DFT results

Task: estimate the BEEF-vdW on rescaled rev-vdW-DF2 geometries result for carbon outdiffusion at the palladium (100) surface (1.6 C/nm², most stable site at 2.15–4.3 Å depth → most stable site at depth ≤ 2.15 Å).
Answer: overall barrier (without zero-point energy) 1.03 eV

Task: estimate the harmonic transition-state theory on RPBE//rev-vdW-DF2 result for the reaction Rh(MeCp)(chd)* + O* → Rh(cyclo[CH2CHCHCHCHCH])(MeCp)* + OH* on Rh(111) (chd: 1,3-cyclohexadiene).
Answer: log10 of the forward rate constant in s⁻¹ (200 °C, per site at unit coverages) 0.7, log10 of the forward rate constant in s⁻¹ (300 °C, per site at unit coverages) 2.8, log10 of the forward rate constant in s⁻¹ (400 °C, per site at unit coverages) 4.2 and log10 of the backward rate constant in s⁻¹ (300 °C, per site at unit coverages) -1.7

Task: estimate the ωB97M-V//ωB97X-D3(BJ) result for gaseous LaCl (name: lanthanum monochloride) (remark: a ground state's spin is unsure; spin-contaminated).
Answer: electronic energy of the triplet relative to the singlet 0.17 eV

Task: estimate the CCSD(T)//ωB97X-D3(BJ) result for the gas-phase dissociative ionization e⁻ + TiHCl2 → TiHCl + Cl⁺ + 2 e⁻ (remark: not checked against measurements).
Answer: thermochemical threshold energy at 0 K 17.67 eV